Calculated properties

Q: What does r²SCAN on r²SCAN+rVV10 geometries give for a surface Zn atom (bonded to 3 O, and to N of the adsorbate; 1.1 Å below the adsorbate-free surface's top heavy atom) beside reacted ZrCp(NMe2)3 (split into C9H17N2Zr (on O and Zn) and C2H6N (on Ga)) on clean amorphous InGaZnO₄ surface (adsorption density 0.86 nm⁻²) (remark: one small patch, and a learned potential made the glass; other products may be lower)?
A: The ground-state partial charge on Zn from Bader analysis is 1.24 e and the QTAIM charge of Zn in the presence of the core hole, including the hole's charge is 1.81 e.

Task: estimate the r2SCAN result for the Zn-Cu pair (Znᵢ–Cu_Zn) in zincite (ZnO) (charge +1, atom: Zn with 4 O at 1.90 to 2.24 Å, 1 Cu at 2.27 Å and 2 Zn at 2.65 Å, part of the defect).
Answer: ground-state q_Bader(Zn) 1.16 e and Δq_Bader(Zn) relative to the pristine bulk -0.11 e